HSE06 hybrid DFT gives an O vacancy with added H near the interface of Al2O3 on GaN(0001) (1.1 Å into the amorphous Al2O3 from interface 1, the Ga face, (0001), of GaN against Al2O3) (remark: one site in one model; includes a wider rearrangement of the stack; not checked against measurements) a binding energy (positive if bound) relative to interstitial H 5.1 Å into the amorphous Al2O3 (Fermi level at the CBM of GaN) of 0.71 eV.